First-principles data

CrPt<sub>6</sub>Cu in Fm-3m / r2SCAN meta-GGA / magnitude of the spin contribution to the chromium magnetic moment in the presence of SOC: 3.12 μB
MgAu<sub>2</sub>F<sub>8</sub> in P2<sub>1</sub>/c / r2SCAN meta-GGA / energy separation ΔE to the next valence band: 0.00 eV
Cs<sub>2</sub>SrCoF<sub>6</sub> in Fm-3m / HSE06 hybrid DFT / size of the largest magnetic moment inside any cobalt atomic sphere: 2.68 μB
Cs<sub>2</sub>Tl<sub>3</sub>NpO<sub>6</sub> in C2/m / r²SCAN with spin–orbit coupling / spin splitting ΔE<sub>VB</sub>: 0.00 meV / k-linear spin-splitting coefficient of the valence band: 0.00 eV Å / conduction-band spin splitting Δ<sub>c</sub>: 0.00 meV / CB spin-splitting coefficient α: 0.00 eV Å